First-principles data

formula  system  method  remark  zirconium 3d5/2 ionisation energy referred to the adsorbate-free surface's vacuum level after calibration against a single measured line [eV]
hydroxylated monoclinic ZrO2(-111), with 4.5 bridging OH per nm²  surface Zr atom (bonded to 6 O, and to O of the adsorbate; 1.6 Å below the adsorbate-free surface's top heavy atom) beside intact adsorbed Mo(CO)6, coverage 0.75 per nm²  r²SCAN ΔSCF on r²SCAN+rVV10 geometries  its lab check passed, but had no case like this; its calibration, in a metal, may not carry over; less sure for a transition metal in a compound  185.90
α-cristobalite SiO₂(101) surface with 4.9 single silanol groups per nm²  Zr atom (in Cl2H2NZr; bonded to N and 2 Cl, and to 2 O of the surface) of the adsorbed product of the step O-ZrCl3* + NH3 → O-ZrCl2(NH2)* + HCl (earlier: ZrCl4 binds at O-H and loses Cl as HCl), surface coverage 0.61 nm⁻²  r²SCAN ΔSCF on r²SCAN+rVV10 geometries  its lab check passed, but had no case like this; its calibration, in a metal, may not carry over; the product may have lower forms; less sure for a transition metal in a compound  188.20
amorphous InGaZnO4 with 6.9 OH per nm²  Zr atom (in C11H24N3Zr; bonded to 3 N and 5 C, and to O of the surface) of reacted ZrCp(NMe2)3 (turned into C11H24N3Zr (with H from the slab, on Ga and O)), coverage 0.86 per nm²  PBEsol ΔSCF on r²SCAN+rVV10 geometries  its lab check passed, but had no case like this; one small patch, and a learned potential made the glass; the surface is metastable, as it has a lower form; its calibration, in a metal, may not carry over; other products may be lower; less sure for a transition metal in a compound  186.15